First-principles data

ZrOS(110) (P213)/SrTiO3(110) (Pm-3m) interface by r2SCAN+rVV10 with HSE06 band edges → valence band discontinuity ΔEv (positive if higher in ZrOS) 1.62 eV, conduction band discontinuity ΔEc (positive if higher in ZrOS) 1.77 eV
SrS(100) (Fm-3m)/Ba2SnO4(001) (I4/mmm) interface by r2SCAN+rVV10 with HSE06 band edges → valence band discontinuity ΔEv (positive if higher in SrS) 1.57 eV, conduction band discontinuity ΔEc (positive if higher in SrS) 0.567 eV
Ag(111) on C-ended WC(0001) (tungsten carbide structure) by r2SCAN+rVV10 → W_sep 2.53 J m⁻², effective work of adhesion min(W_sep, 2γ_metal) 2.48 J m⁻², contact angle θ 0 °, film–substrate separation 1.85 Å
Pm-3m AuZn(110) on P42/nmc HfO2(100) by r2SCAN+rVV10 with HSE06 band edges (remark: this method failed a lab check: a barrier's change between two metals on one substrate) → Schottky barrier Φn 2.60 eV, Schottky barrier Φp 3.70 eV
CsH(100) (Fm-3m)/BN(0001) (P63/mmc) interface by r2SCAN+rVV10 with HSE06 band edges → valence band discontinuity ΔEv (positive if higher in CsH) 3.02 eV, conduction band discontinuity ΔEc (positive if higher in CsH) 0.728 eV
film of PbSe(110) (Fm-3m) on InAs(110) (F-43m) by r2SCAN+rVV10 → W_sep 0.916 J m⁻², shortest interatomic distance across the interface 2.71 Å, interface dipole Δ -0.330 eV
OsAl2(101) (I4/mmm)/Si(110) (Fd-3m) interface by r2SCAN+rVV10 with HSE06 band edges → valence band discontinuity ΔEv (positive if higher in OsAl2) 0.232 eV, conduction band discontinuity ΔEc (positive if higher in OsAl2) 0.150 eV
film of CuRhO2(01-12) (R-3m) on ZnIn2Te4(100) (I-4) by r2SCAN+rVV10 → W_sep 0.633 J m⁻², shortest interatomic distance across the interface 2.28 Å, interface dipole Δ -0.397 eV
β-(InxGa1−x)2O3 (x = 0.125)/β-(InxGa1−x)2O3 (x = 0.25) heterojunction on a (−201) β-In0.25Ga1.75O3 substrate by a dielectric-dependent hybrid with spin–orbit coupling → conduction band discontinuity ΔEc (positive if higher in β-In0.5Ga1.5O3) -0.0684 eV, computed Eg(β-In0.25Ga1.75O3) 4.76 eV, computed Eg(β-In0.5Ga1.5O3) 4.54 eV
tetragonal SnCaF4 (P4/mmm, no. 123) by G0W0 with spin-orbit coupling → computed band gap 5.85 eV
Ir on CdSe(10-10) by r2SCAN meta-GGA → energy per unit interface area 1.63 J m⁻²
Ca2Ta2O7(110) (Fd-3m)/VFeSb(110) (F-43m) interface by r2SCAN+rVV10 with HSE06 band edges → valence band discontinuity ΔEv (positive if higher in Ca2Ta2O7) -1.87 eV, conduction band discontinuity ΔEc (positive if higher in Ca2Ta2O7) 0.393 eV
β-(InxGa1−x)2O3 (x = 0.125)/β-Ga2O3 heterojunction on a (010) β-Ga2O3 substrate by a dielectric-dependent hybrid with spin–orbit coupling → conduction band discontinuity ΔEc (positive if higher in β-Ga2O3) 0.237 eV, computed Eg(β-In0.25Ga1.75O3) 4.85 eV, computed Eg(β-Ga2O3) 5.04 eV
AlN/AlxGa1−xN (x = 0.625) heterojunction on a (0001) AlN substrate by HSE06 with spin–orbit coupling (remark: this method failed a lab check: barrier for holes) → valence band discontinuity ΔEv (positive if higher in AlN) -0.300 eV
GaS/GaGeTe heterobilayer by HSE06 with r2SCAN's spin-orbit shift → computed Eg(GaGeTe) 1.58 eV, computed Eg(GaS) 3.30 eV
In0.125Ga0.875As/Al0.375Ga0.625As0.75Sb0.25 on GaAs(001) by HSE06 with spin–orbit coupling → conduction band discontinuity ΔEc (positive if higher in Al0.375Ga0.625As0.75Sb0.25) 0.486 eV, valence band discontinuity ΔEv (positive if higher in In0.125Ga0.875As) -0.163 eV, computed Eg(In0.125Ga0.875As) 1.09 eV, computed Eg(Al0.375Ga0.625As0.75Sb0.25) 1.41 eV
film of Cu2SnTe3(010) (Imm2) on CuAl(11-2) (C2/m) by r2SCAN+rVV10 → W_sep 1.30 J m⁻², shortest interatomic distance across the interface 2.43 Å, ΔΦ (Cu2SnTe3 relative to CuAl) 0.0896 eV
Im-3m Nb(100) on Pnma Cs2S(001), fit 4 by r2SCAN+rVV10 (remark: this method failed a lab check: work of separation) → W_sep 0.930 J m⁻²
film of NbSe2(0001) (P63/mmc) on AlN(10-10) (P63mc) by r2SCAN+rVV10 → shortest interatomic distance across the interface 2.32 Å, interface dipole Δ 1.06 eV
film of GaSb(100) (F-43m) on InP(100) (F-43m), lattice match 2 by r2SCAN+rVV10 → shortest interatomic distance across the interface 2.39 Å, interface dipole Δ -0.514 eV
monolayer MoSi2N4 on CoSi2(111) by r2SCAN+rVV10 → rigid work of separation 0.328 J m⁻², vertical separation dz at the interface 3.36 Å, contact work function 5.14 eV, E_vac(with sheet) − E_vac(without sheet) -0.372 eV
amorphous SiO2/HfO2 with an oxide layer of 75% Sr and 25% Ga by r2SCAN meta-GGA (remark: a learned potential made the glass) → threshold voltage shift -0.777 V, increase in total thickness (Δd) 2.36 Å, per-cation energy referenced to the corresponding crystalline oxide -0.849 eV
C2/m MnPS3(001) on P63/m Si3N4(10-10) by r2SCAN+rVV10 with HSE06 band edges → valence band discontinuity ΔEv (positive if higher in MnPS3) -0.308 eV, conduction band discontinuity ΔEc (positive if higher in MnPS3) -3.11 eV
film of Zn(0001) (P63/mmc) on Ir3Si4(100) (Pnma) by r2SCAN+rVV10 → W_sep 1.96 J m⁻², shortest interatomic distance across the interface 2.51 Å, ΔΦ (Zn relative to Ir3Si4) -0.587 eV